[r2SCAN+rVV10] tantalum- and nitrogen-doped tetragonal HfO2 (space group P42/nmc) with Ta on 6.25% of the cation sites and N on 3.12% of the anion sites, fully relaxed Hf30Ta2O62N2 supercell, one special quasi-random structure (remark: this method missed its lab check; the tetragonal cell is distorted, and is tetragonal only on average): E − E_Pca2_1 = 69.1 meV per formula unit